monoclinic In-Ga compound In2Ga in C2/m / optB86b-vdW / density of states within about 0.2 eV of the Fermi level 0.418 states/eV per atom
tetragonal barium platinum silicide (BaPtSi3) in I4mm / DFT-HSE06 / density of states within about 0.2 eV of the Fermi level 0.286 states/eV per atom
tetragonal Ir-In-Al compound Ir3In2Al in P4/mmm, +2.4% biaxial strain parallel to (001) / DFT-r2SCAN / density of states within about 0.2 eV of the Fermi level 0.311 states/eV per atom / energy relative to the unstrained cell 14.51 meV/atom / mean in-plane stress, positive in tension 5.904 GPa
C49-titanium disilicide, [001] axis strained by +4.5%, remaining dimensions unchanged / DFT-HSE06 / density of states within about 0.2 eV of the Fermi level 0.222 states/eV per atom / energy relative to the unstrained cell 28.14 meV/atom / uniaxial stress, positive in tension 13.65 GPa
rhombohedral NbBSe in R-3m, uniaxially strained by +0.75% along [1-100] / rVV10 / density of states within about 0.2 eV of the Fermi level 0.246 states/eV per atom / energy relative to the unstrained cell 0.658 meV/atom / uniaxial stress, positive in tension 1.781 GPa
orthorhombic ordered Zr0.5Ti0.5TaMo3 in Amm2, -1.5% biaxial strain parallel to (001) / WC / density of states within about 0.2 eV of the Fermi level 0.843 states/eV per atom
cubic Nb-Ni-Co compound NbNiCo4 in F-43m / DFT (LDA) / density of states within about 0.2 eV of the Fermi level 1.837 states/eV per atom / spin polarisation near the Fermi level -66.19 % / largest spin moment on one atom 0.983 μB
trigonal RbMoSeO6 in P312 / LDA+SOC / density of states within about 0.2 eV of the Fermi level 0.201 states/eV per atom
tetragonal Sr-Ca-Al compound Sr2CaAl in P4/mmm / HISS+SOC / density of states within about 0.2 eV of the Fermi level 0.477 states/eV per atom / mean Fermi velocity 4.629 10⁵ m/s
NbMo3 in P4/mmm / DFT-r2SCAN / density of states within about 0.2 eV of the Fermi level 0.506 states/eV per atom / shear modulus (Hill average) 108.1 GPa / Young's modulus (Hill average) 283.1 GPa / elastic constant C11 449.4 GPa / elastic constant C12 150.4 GPa / elastic constant C13 147.9 GPa
orthorhombic Cu-Au compound Cu2Au in Immm / HSE12s / density of states within about 0.2 eV of the Fermi level 0.209 states/eV per atom / mean Fermi velocity 12.47 10⁵ m/s
B2 MnPd in Pm-3m / SCAN (remark: not the ground state) / density of states within about 0.2 eV of the Fermi level 0.506 states/eV per atom / spin polarisation near the Fermi level -46.45 % / largest spin moment on one atom 4.149 μB [lab value: MnPd (P4/mmm): ordered moment 4.4 μB (for Mn, neutron diffraction)]
cubic Sc-Pd-Co-In compound ScPdCoIn in F-43m / GAM / density of states within about 0.2 eV of the Fermi level 0.503 states/eV per atom / mean Fermi velocity 4.283 10⁵ m/s / spin polarisation near the Fermi level 7.46 % / shear modulus (Hill average) 61.22 GPa / Young's modulus (Hill average) 152.9 GPa / elastic constant C11 153.4 GPa
Nb6RuSn in Pm-3 / OFR2 / density of states within about 0.2 eV of the Fermi level 0.848 states/eV per atom
Ge3C in R-3m, +2.4% biaxial strain in the (0001) plane, other dimensions held / DFT-PBEsol / density of states within about 0.2 eV of the Fermi level 0.093 states/eV per atom / energy relative to the unstrained cell 12.87 meV/atom / mean in-plane stress, positive in tension 4.781 GPa
Ta3ZrN4 in P-6m2 / rev-vdW-DF2 / density of states within about 0.2 eV of the Fermi level 0.284 states/eV per atom